Simulation summary

compound; space group; system; method; remark; result; observed
Cd₂HgS₃; Cm; sulfur-site phosphorus (PS) (site 2 of 6), 1 in 18; PBEsol; -; substitution energy 2.1 eV; -
aluminum vanadate; F4̄3m; -; HSE06; -; "computed widest gap near the Fermi level 4.960 eV; computed gap between filled and empty levels 4.960 eV"; -
Cd₇Se₅Te₂; I4̄m2; neutral missing selenium atom (VSe) (site 2 of 3), 28-atom cell, from the pure elements; PBEsol; doubtful: the cell's symmetry or starting geometry may have kept it from a lower structure; defect formation energy 2.6 eV; -
PtSi₂; Pnnm; (110) surface plane, 12.3 Å film; HSE12+SOC; -; density of states within about 0.2 eV of the Fermi level 0.252 states/eV per atom; -
CuBi₄Te₇; P3̄m1; bismuth-site tin (SnBi) (site 2 of 2), 1 in 12; HSE12s; -; density of states within about 0.4 eV of the Fermi level 0.416 states/eV per atom; -
Ba₆NO₃F₂; C2/m; -; r²SCAN+SOC; -; density of states within about 0.4 eV of the Fermi level 0.193 states/eV per atom; -
Hg7Se2Te5; Cm; -; HSE06; -; energy of formation -0.3 eV per atom; -
BaTiO3; C2221; Sr substituting for Ba (site 1 of 2), 1 in 6; AM05; -; "computed widest gap near the Fermi level 1.978 eV; computed gap between filled and empty levels 1.978 eV"; undoped BaTiO3 (perovskite, P4mm): band gap 3.3 eV (approximate)
Ba₂YB₂O₆Cl; P2₁/m; neutral missing boron atom (VB) (site 1 of 2), 48-atom cell; r²SCAN+rVV10; -; "net spin moment of the cell 1 μB; largest spin moment on one atom 0.334 μB"; -
Ca3Au4Ge2; C2/m; -; OFR2; -; density of states within about 0.2 eV of the Fermi level 0.440 states/eV per atom; -
PbCdZn₂Se₄; I4̄; -; MACE-MPA-0+D3(BJ) (machine-learned potential); -; "elastic constant C11 54.51 GPa; elastic constant C12 36.62 GPa; elastic constant C13 35.82 GPa; elastic constant C33 37.33 GPa; elastic constant C44 5.05 GPa"; -
ordered CdS₀.₂Se₀.₈; I4̄m2; (100) surface plane, 4.3 Å film; HSE06; -; computed smallest direct gap 2.758 eV; -
MgLaIrGe₂; -; thin (100)-oriented layer, about 12 Å thick, with Y for the outermost La; HSE06; -; work function 3.9 eV; -
TiTaCo2; P4/mmm; neutral Co vacancy, 32-atom cell, from the pure elements; HSE06; doubtful: it includes the strain energy of another functional's geometry; defect formation energy 1.3 eV; -
HfTi₄MoN₆; C2/m; (110) surface plane, 8.6 Å film; PET-OMat-S (machine-learned potential); -; surface energy 1.8 J/m²; -
LaZnAl; Imm2; -; rMS-RPBEl; doubtful: the average over energy may be far from the value at the Fermi level itself, and can even change the other way; density of states within about 0.4 eV of the Fermi level 0.572 states/eV per atom; -
BaZnO2; Cmcm; neutral Li interstitial, 32-atom cell; HSE06; -; "computed widest gap near the Fermi level 3.785 eV; computed gap between filled and empty levels 0.000 eV"; -
RbCrS₂O₈; P3̄; sulfur-site tellurium (TeS), 1 in 6; r²SCAN+rVV10; -; "computed widest gap near the Fermi level 2.483 eV; computed gap between filled and empty levels 2.483 eV"; -
ordered HfS₀.₂₅Se₁.₇₅; Pm; -; DD-r²SCANH; -; "computed widest gap near the Fermi level 1.293 eV; computed gap between filled and empty levels 1.293 eV"; -
IrRhNi₂Al₄; R3̄m; (112̄0) surface plane, 8.3 Å film; vdW-DF2; -; computed band gap 0.0 eV; -
ordered ZrRhSb₀.₇₅As₀.₂₅; P4̄3m; -; GAM; -; birefringence (extraordinary less ordinary index) 0.000; -
LaCoNi; P-6m2; neutral Co-on-Ni antisite, 24-atom cell; r2SCAN; -; "density of states within about 0.4 eV of the Fermi level 0.960 states/eV per atom; spin polarisation near the Fermi level -38.71 %; net spin moment of the cell 11.12 μB; largest spin moment on one atom 1.454 μB"; -
Hf6Sb2As; -; (10-10) film, about 13 Å thick (on the ordered crystal's own axes), with Zr for the outermost Hf; r2SCAN; -; density of states within about 0.2 eV of the Fermi level 0.669 states/eV per atom; -
CrP4; -; (001) film, about 11 Å thick, with Sb for the outermost P; HSE06; -; work function 4.5 eV; -